Calculated properties

| Crystal | Case | Theory | Remark | Nearest-neighbour Mo_ads–Si_surf distance [Å] | Shortest Mo_ads–Mo_surf distance [Å] | Nearest-neighbour Cl_ads–Si_surf distance [Å] | Nearest-neighbour O_ads–Si_surf distance [Å] | Nearest-neighbour O_ads–Mo_surf distance [Å] | Largest Mo-Cl bond length inside the adsorbate [Å] |
|---|---|---|---|---|---|---|---|---|---|
| MoO2Cl2(ads) on Si-terminated t-MoSi2(112) (O precoverage = 7.3 nm⁻²) | surface cell area 1.24 nm² | rev-vdW-DF2 | the surface itself rearranges; an adsorbed state may be short-lived; it may split as it lands; the layer has a lower arrangement that the search missed; may include a further rebuilding of the surface | 2.29 | 3.09 | 2.25 | 1.62 | 2.29 | 2.62 |